Task: estimate the r2SCAN meta-GGA result for rhombohedral Mn$_{20}$W$_3$C$_6$ (R$\bar{3}$m).
Answer: average Bader charge of W 0.09 e, average Bader charge of Mn 0.42 e and average Bader charge of C -1.45 e

Q: What does r2SCAN meta-GGA give for MnRu3 (Imm2)?
A: The plasma frequency is 4.61 eV, the square root of the mean-square Fermi velocity is 3.76 ×10⁵ m/s, the ρ$_{0λ}$ product is 9.46 ×10⁻¹⁶ Ω m², the ħω_p,min is 3.41 eV, the Drude plasma energy (maximum over directions) is 5.14 eV and the product of resistivity and electron mean free path along the most favourable axis is 7.97 ×10⁻¹⁶ Ω m².

Q: What does r2SCAN+rVV10 give for monoclinic C$_9$H$_9$CrNO$_7$ (Cc)?
A: The electron DOS mass m$_{de}$ is 4.4 m₀, the effective density of states for electrons at room temperature is 2.3e+20 cm^-3, the energy separation to the next conduction band is 0.08 eV, the effective hole mass is 33 m₀, the valence-band density-of-states effective mass is 16 m₀ and the effective density of states for holes at room temperature is 1.6e+21 cm^-3.

Q: What does r2SCAN meta-GGA give for cubic Cu$_3$Pr$_3$Sb$_4$ (I$\bar{4}$3d)?
A: The elastic tensor component C$_{11}$ is 147 GPa, the elastic tensor component C$_{12}$ is 42.0 GPa and the elastic tensor component C$_{44}$ is 50.7 GPa.

Q: What does r2SCAN meta-GGA give for monoclinic BiBaBS$_4$ (P2$_1$/m)?
A: The energy above hull (E$_{hull}$) is 45 meV atom⁻¹, the cohesive energy of the solid is 4.25 eV atom⁻¹, the density is 4.95 g/cc and the formation energy with SOC is -1.016 eV atom⁻¹.

Task: estimate the r2SCAN meta-GGA result for monoclinic Zn$_5$Rh$_4$Ge (C2/m).
Answer: elastic tensor component C$_{46}$ -1.9 GPa

Task: estimate the r2SCAN meta-GGA result for orthorhombic Ga$_4$Ir$_2$YLa (Amm2).
Answer: heat of formation -0.79 eV atom⁻¹

Task: estimate the r2SCAN+U result for monoclinic Mo$_{10}$Tl$_3$O$_{30}$ (C2/m).
Answer: thallium 6s occupation number per atom 1.9, thallium 6s band centre (filled states only, Fermi level at zero) -4.07 eV, thallium 6p occupation number per atom 0.4, thallium 6p band centre (filled states only, Fermi level at zero) -5.16 eV, molybdenum 4d occupation number per atom 3.4 and molybdenum 4d band centre (filled states only, Fermi level at zero) -6.13 eV

Q: What does r2SCAN+rVV10 give for AgInAs2Se6 (P-31c)?
A: The calculated minimum direct energy gap is 0.71 eV.

Q: What does HSE06 hybrid DFT give for AgPd2(PO4)2 (Fddd)?
A: The calculated minimum direct energy gap is 0.14 eV.

Task: estimate the r2SCAN+rVV10 shifted to the HSE06 gap result for triclinic C$_{12}$H$_{17}$BrO$_2$ (P$\bar{1}$).
Answer: index of refraction at 589 nm for light polarized 45° from the c-axis 1.64, real part of the refractive index at 589 nm with the electric field 50° off the b axis 1.65 and index of refraction at 589 nm for light polarized 46° from the c-axis 1.74

Task: estimate the r2SCAN+U result for cubic MnMgAc$_2$O$_6$ (Fm$\bar{3}$m).
Answer: mean Mg Bader volume 4.2 Å^3, mean Mn Bader volume 6.4 Å^3, mean Ac Bader volume 19.6 Å^3 and mean O Bader volume 11.9 Å^3

Q: What does r2SCAN meta-GGA give for orthorhombic Ag$_2$CuSr$_3$ (Pnma)?
A: The ρλ along the worst axis is 61.2 ×10⁻¹⁶ Ω m².

Q: What does r2SCAN meta-GGA give for orthorhombic PtZr$_2$N (Cmcm)?
A: The ε′(633 nm) is 3.8 and the optical dielectric constant (imaginary part, 633 nm) is 19.

Task: estimate the r2SCAN meta-GGA result for tetragonal AuPd$_9$Co$_2$ (P4/mmm).
Answer: mean Co Bader volume 11.0 Å^3, mean Pd Bader volume 15.2 Å^3 and mean Au Bader volume 17.2 Å^3

Task: estimate the r2SCAN+U shifted to the HSE06 gap result for monoclinic UKCl$_4$ (C2/c).
Answer: lowest photon energy with direct absorption coefficient α$_{dir}$ ≥ 10 μm⁻¹ 0.85 eV and ideal PCE at 0.5 μm absorber thickness (direct transitions only) 25.3 %